Computed values

Q: What does r²SCAN+rVV10 give for a single Cu adatom on Ta(110) with Mg in a quarter of its top layer (remark: the added element's arrangement is assumed)?
A: The distance to the nearest Ta atom (at its lowest site) is 2.59 Å, the height above the clean surface's outermost atom (at its lowest site) is 1.26 Å, the Bader charge (at its lowest site) is -0.68 e and the magnitude of its Hirshfeld spin moment (at its lowest site) is 0.00 μB.

Q: What does rev-vdW-DF2 give for a single Bi atom adsorbed on the bare Ta-terminated θ-TaN(0001) surface?
A: The distance to the nearest Ta atom (at its lowest site) is 2.92 Å, the height above the clean surface's outermost atom (at its lowest site) is 2.35 Å, the Bader charge (at its lowest site) is -0.37 e and the magnitude of its Hirshfeld spin moment (at its lowest site) is 0.00 μB.